crystal	symmetry	case	theory	result
BaLaFeTaO6	I-4, no. 82	-2.4% [100] uniaxial strain	M06-SX	net magnetization 0.40 μB per atom
TiNbMo5	Fmm2, no. 42	-	HSE06 hybrid DFT	formation energy per atom -0.04 eV/atom
Ba5Sb2OTe	P4/mmm, no. 123	-	HSE06 hybrid DFT	theoretical smallest direct gap 1.104 eV
Zr6GeBi2	P-6, no. 174	-	r2SCAN meta-GGA	average volume per atom 22.9 A^3/atom
BaPtGe2	R-3m, no. 166	-	DFT (PBEsol)	density of states within about 0.2 eV of the Fermi energy 0.371 states/eV per atom; mean magnitude of the group velocity on the Fermi surface 5.999 10⁵ m/s
CsZnP	P-6m2, no. 187	-	BEEF-vdW	average volume per atom 29.7 A^3/atom
Bi2InS4I	C2/m, no. 12	-3% isotropic strain within the (001) plane	PET-MAD-S 1.6 (machine-learned potential)	average volume per atom 26.4 A^3/atom
SrFeBi2O6	R3	+2% uniaxial strain along [0001]	DFT (PBEsol)	average volume per atom 14.6 A^3/atom
CsKGe2As2	P3m1, no. 156	-	SCAN0	theoretical smallest direct gap 1.351 eV; median ħω of optical transitions 4.498 eV
Nb11Mo	Cmmm	-	r2SCAN meta-GGA	compression modulus 181 GPa
ordered Al0.5Ga0.5N	P3m1, no. 156	-1.2% [0001] uniaxial strain	DFT (PBEsol)	hole effective mass (harmonic mean over directions) 0.556 m₀; strain energy 1.718 meV per atom; applied uniaxial stress (σ > 0 for tension) -4.078 GPa
C12H12N2Te2	P-1, no. 2	-1.5% [001] uniaxial strain	rVV10	electron effective mass m* 1.04 m₀